Simulation summary

According to r2SCAN, MnCo₅Ga₆ in Immm, no. 71 has an electrons per atom (filled shells, Ga 4p) of 2.4 and a band centre from the Fermi level (filled shells, Ga 4p) of -4.62 eV.
According to r2SCAN+rVV10, SrGe₂I₆ in C2/m, no. 12 has an electrons per atom (filled shells, Ge 4s) of 2.0, a band centre from the valence band top (filled shells, Ge 4s) of -6.35 eV, an electrons per atom (filled shells, Ge 4p) of 1.9, an electrons per atom (filled shells, I 5p) of 5.3 and a band centre from the valence band top (filled shells, I 5p) of -1.72 eV.